Co2 Fe8 Si1 in C2/m, no. 12
functional: DFT-PBEsol
remark: without LO-TO splitting
maximum zone-center phonon frequency (no LO-TO splitting): 339 cm⁻¹

TaMoO4 in Cmmm
functional: DFT-PBEsol
remark: without LO-TO splitting
maximum zone-center phonon frequency (no LO-TO splitting): 710 cm⁻¹

Ba6 Cu1 Ni1 in P-31c, no. 163
functional: SevenNet-l3i5 (machine-learned potential)
remark: without LO-TO splitting
maximum zone-center phonon frequency (no LO-TO splitting): 126 cm⁻¹

Ag8 Cu1 in P-31m, no. 162
functional: SevenNet-l3i5 (machine-learned potential)
remark: without LO-TO splitting
maximum zone-center phonon frequency (no LO-TO splitting): 152 cm⁻¹

CrMn2Si in P4/mmm
functional: DFT-PBEsol
remark: without LO-TO splitting
maximum zone-center phonon frequency (no LO-TO splitting): 401 cm⁻¹

Fe3Co2Ni2 in R3m
functional: PET-OMat-S (machine-learned potential)
remark: without LO-TO splitting
maximum zone-center phonon frequency (no LO-TO splitting): 293 cm⁻¹

Co1 Ge2 Ir1 in P4/mmm, no. 123
functional: PET-OMat-S (machine-learned potential)
remark: without LO-TO splitting
maximum zone-center phonon frequency (no LO-TO splitting): 233 cm⁻¹

Al1 C1 Mo1 Ti1 in P6<sub>3</sub>mc, no. 186
functional: DFT-PBEsol
remark: without LO-TO splitting
maximum zone-center phonon frequency (no LO-TO splitting): 692 cm⁻¹

Al1 Ga2 Ru3 in Cmmm, no. 65
functional: DFT-PBEsol
remark: without LO-TO splitting
maximum zone-center phonon frequency (no LO-TO splitting): 328 cm⁻¹

As2 In3 Sb1 in Cmc2<sub>1</sub>, no. 36
functional: DFT-PBEsol
remark: without LO-TO splitting
maximum zone-center phonon frequency (no LO-TO splitting): 216 cm⁻¹

Al3 Rh1 Sc3 Sn2 in P-62m, no. 189
functional: SevenNet-0 (machine-learned potential)
remark: without LO-TO splitting
maximum zone-center phonon frequency (no LO-TO splitting): 346 cm⁻¹

Br2 Cd1 I2 Pb1 in C2/m, no. 12
functional: PET-MAD-S 1.6+D3(BJ) (machine-learned potential)
remark: without LO-TO splitting
maximum zone-center phonon frequency (no LO-TO splitting): 139 cm⁻¹